{"formula": "the reaction AlH3(N(CH3)3)* → AlH3* + N(CH3)3* on Al/Ni-terminated NiAl(110) precovered with 3.7 (Cp) per nm²", "case": "1.64 nm² cell", "xc": "harmonic transition-state theory on rev-vdW-DF2", "remark": "this method missed its lab check on clean surfaces' barriers; the layer rearranges into a higher form than its reference, and a lower one may exist; only an estimate, as no saddle converged; may be too fast, as any rise to the separated fragments isn't counted", "log10 of the rate constant of the forward reaction in s⁻¹ at 200 °C": 6.0, "log10 of the rate constant of the forward reaction in s⁻¹ at 300 °C": 7.5, "log10 of the rate constant of the forward reaction in s⁻¹ at 400 °C": 8.5}